First-principles data

With r2SCAN+rVV10 shifted to the HSE06 gap, we obtain for C$_{22}$H$_{26}$O$_{4}$ in P$\bar{1}$ a refractive index at long wavelengths of 1.78, an electronic permittivity of 3.17, a refractive index at 589 nm of 1.86, a birefringence at long wavelengths of 0.509, a birefringence at 589 nm of 0.658 and an onset of direct absorption at 1 per μm of 3.60 eV.